{"formula": "hexagonal ordered TiSe1.5Te0.5", "sg": "P-6m2", "case": "[0001] axis strained uniaxially by +2.4%", "xc": "rSCAN", "density of states N(E) averaged over approximately EF ± 0.4 eV [states/eV per atom]": 0.543}
{"formula": "triclinic Cu4NbTi4W3", "sg": "P-1", "case": "at 10 GPa", "xc": "r2SCAN+SOC", "density of states N(E) averaged over approximately EF ± 0.4 eV [states/eV per atom]": 0.605}
{"formula": "Ca3NiN3", "sg": "Cmcm", "xc": "r2SCAN meta-GGA", "density of states N(E) averaged over approximately EF ± 0.4 eV [states/eV per atom]": 0.433, "near-EF spin polarization [%]": -33.24, "maximum atom-resolved spin moment [Bohr magnetons]": 0.541}
{"formula": "tetragonal CCrNNb", "sg": "P4/mmm", "case": "biaxially strained by +0.8% in the (001) plane", "xc": "GGA-PBEsol", "density of states N(E) averaged over approximately EF ± 0.4 eV [states/eV per atom]": 0.384, "maximum atom-resolved spin moment [Bohr magnetons]": 2.364, "strain energy Es [meV/atom]": 2.258, "average in-plane stress (σxx + σyy)/2 (tensile > 0) [GPa]": 4.769}
{"formula": "W3ZrS7Te", "sg": "P3m1", "case": "at 2 GPa", "xc": "rev-vdW-DF2", "remark": "doubtful: the average over energy may be far from the value at the Fermi level itself, and can even change the other way", "density of states N(E) averaged over approximately EF ± 0.4 eV [states/eV per atom]": 0.164}
{"formula": "rhombohedral Ba2O9Ru3Sr", "sg": "R-3m", "xc": "GGA-PBEsol", "density of states N(E) averaged over approximately EF ± 0.4 eV [states/eV per atom]": 0.588}
{"formula": "orthorhombic HfNiPb", "sg": "Pnma", "xc": "r2SCAN meta-GGA", "density of states N(E) averaged over approximately EF ± 0.4 eV [states/eV per atom]": 0.520}
{"formula": "Co5GaC2", "sg": "Immm", "case": "+1% biaxial strain in the (001) plane", "xc": "GGA-PBEsol", "density of states N(E) averaged over approximately EF ± 0.4 eV [states/eV per atom]": 0.870, "maximum atom-resolved spin moment [Bohr magnetons]": 0.865, "strain energy Es [meV/atom]": 2.022, "average in-plane stress (σxx + σyy)/2 (tensile > 0) [GPa]": 3.239}
{"formula": "cubic GaNiS8W4", "sg": "F-43m", "xc": "GGA-PBEsol", "density of states N(E) averaged over approximately EF ± 0.4 eV [states/eV per atom]": 0.440, "G_VRH [GPa]": 41.13, "polycrystalline Young's modulus (Hill) [GPa]": 112.9, "stiffness matrix element C11 [GPa]": 194.6, "stiffness matrix element C12 [GPa]": 124.4, "stiffness matrix element C44 [GPa]": 45.74}
{"formula": "cubic AsMnMo", "sg": "P-43m", "case": "[110] axis strained uniaxially by -0.75%", "xc": "HSE06 hybrid DFT", "density of states N(E) averaged over approximately EF ± 0.4 eV [states/eV per atom]": 0.190, "strain energy Es [meV/atom]": 0.522, "uniaxial stress (tension positive) [GPa]": -1.553}
{"formula": "tetragonal Al4CCa4N3P4", "sg": "I4mm", "case": "in the Ca4Fe4P4CN3 lattice", "xc": "r2SCAN meta-GGA", "density of states N(E) averaged over approximately EF ± 0.4 eV [states/eV per atom]": 0.269}
{"formula": "tetragonal Al2CrGe", "sg": "I4/mmm", "xc": "DFT-LDA", "density of states N(E) averaged over approximately EF ± 0.4 eV [states/eV per atom]": 0.583, "maximum atom-resolved spin moment [Bohr magnetons]": 2.125}